Within DFT (r2SCAN), monoclinic HfZr2Ni2Pd2As4 in Pm, no. 6 is found to have a nearest neighbours (Ni–As) of 2.35 Å, a nearest neighbours (Pd–As) of 2.55 Å, a nearest neighbours (Zr–As) of 2.66 Å and a nearest neighbours (Hf–As) of 2.75 Å.
monoclinic NaPu4O12 in C2/m, no. 12 was studied in DFT (r2SCAN), where its nearest neighbours (Pu–O) equals 1.83 Å and its nearest neighbours (Na–O) equals 2.34 Å.
Within r2SCAN+rVV10, BaLaAuTeS2 in Cmcm is found to have a nearest neighbours (Au–S) of 2.52 Å, a nearest neighbours (Au–Te) of 2.78 Å, a nearest neighbours (La–S) of 2.92 Å and a nearest neighbours (Ba–S) of 3.23 Å.
Within DFT (r2SCAN), orthorhombic VNi3Pd2 in Cmmm, no. 65 is found to have a nearest neighbours (V–Ni) of 2.51 Å and a nearest neighbours (Ni–Pd) of 2.53 Å.
C16H13N3O2 in P-1 was studied in r2SCAN+rVV10, where its nearest neighbours (C–H) equals 1.08 Å, its nearest neighbours (O–N) equals 1.23 Å, its nearest neighbours (C–N) equals 1.28 Å and its nearest neighbours (C–C) equals 1.39 Å.
Within r2SCAN+U, BiCrO3 in P21/c is found to have a nearest neighbours (Cr–O) of 1.93 Å and a nearest neighbours (Bi–O) of 2.09 Å.
Within DFT (r2SCAN), AgMg2NpO6 in R3 is found to have a nearest neighbours (Np–O) of 2.01 Å, a nearest neighbours (Mg–O) of 2.05 Å and a nearest neighbours (Ag–O) of 2.29 Å.
Rb3ScNp2S6 in C2/m was studied in r2SCAN+rVV10, where its nearest neighbours (Sc–S) equals 2.65 Å, its nearest neighbours (Np–S) equals 2.82 Å and its nearest neighbours (Rb–S) equals 3.27 Å.
orthorhombic gallium oxybromide (GaOBr) in Pca2_1, no. 29 was studied in r2SCAN+rVV10, where its nearest neighbours (Ga–O) equals 1.86 Å and its nearest neighbours (Ga–Br) equals 2.25 Å.
Within r2SCAN+U+rVV10, monoclinic MnAsF2 in Pm, no. 6 is found to have a nearest neighbours (Mn–F) of 2.12 Å and a nearest neighbours (As–As) of 2.33 Å.
CsRb2Pb2F7 in C2/m was studied in DFT (r2SCAN), where its nearest neighbours (Pb–F) equals 2.32 Å, its nearest neighbours (Rb–F) equals 2.67 Å and its nearest neighbours (Cs–F) equals 3.25 Å.
triclinic Ag3CrBr2F6 in P-1, no. 2 was studied in r2SCAN+U, where its nearest neighbours (Cr–F) equals 1.81 Å, its nearest neighbours (Ag–F) equals 2.32 Å and its nearest neighbours (Ag–Br) equals 2.55 Å.